Compound	Space group	System	Method	Remark	Result
Sn2Pd3Sc2	R3m, rhombohedral	-	PBEsol	-	elastic constant C33 186.1 GPa; elastic constant C44 36.53 GPa; Poisson's ratio (Hill average) 0.366; longitudinal speed of sound in a polycrystal 4.534 km/s; transverse speed of sound in a polycrystal 2.084 km/s; elastic Debye temperature 263.2 K
In5NAs4	I-4, tetragonal	-	HSE06	-	calculated gap between filled and empty levels 0.118 eV
NbTi5C2N4	P3m1, trigonal	neutral N vacancy (V_N) (site 1 of 4), 48 atoms per supercell, pure elements as reference	r²SCAN+D3(BJ)-ATM	-	defect formation energy 2.4 eV
GaInSc6	P4/mmm, tetragonal	neutral Sc vacancy (V_Sc) (next to 4 In and 8 Sc), 32 atoms/cell	LDA	doubtful: the average over energy may be far from the value at the Fermi level itself, and can even change the other way	density of states within about 0.4 eV of the Fermi level 1.361 states/eV per atom
NiFe3Ta2	R-3m, rhombohedral	W replacing Ta (W_Ta), 1-in-8 replacement	SevenNet-0 (machine-learned potential)	-	substitution energy 0.3 eV
MnBaS2O8	P321, trigonal	neutral Li at an interstitial site (Li_i), 36 atoms per supercell, pure elements as reference	r2SCAN	-	defect formation energy 0.9 eV
GaCuPt2	I4/mmm, tetragonal	neutral Ga vacancy (V_Ga), 32 atoms/cell	r2SCAN	-	density of states within about 0.4 eV of the Fermi level 0.295 states/eV per atom
HfFeB4	Cmmm	-	PBEsol	-	volume 8 Å³ per atom
Sc4Zr2Al2SiC	I4/mmm	-	r2SCAN	-	density 3.609 g/cm³; mean distance to the nearest neighbour 2.468 Å; lattice constant a 6.636 Å; lattice constant c 9.536 Å; mean distance from C to its 6 nearest neighbours 2.224 Å; mean distance from Si to its 6 nearest neighbours 2.493 Å
Cu4Pd(010)	C2/m, monoclinic	5.5 Å thick film	PBEsol	doubtful	density of states within about 0.2 eV of the Fermi level 0.415 states/eV per atom
WLaN2	C2/m, monoclinic	-	rev-vdW-DF2	-	density of states within about 0.4 eV of the Fermi level 0.328 states/eV per atom
Al5P4As	Cm	(010) surface, 7.8 Å film	TM	doubtful: it includes the strain energy of another functional's geometry	surface energy 1.0 J/m²